Computed values

Formula & Symmetry & Method & Remark & Pb2Sn4S4TeSe–Ge2Sn4S4TeSe mixing energy (Cm endmembers as reference) [meV/atom] \\
\hline
Pb3GeSn8S8Te2Se2 & Cm, monoclinic & HSE06 & doubtful: it includes the strain energy of another functional's geometry & -2.014 \\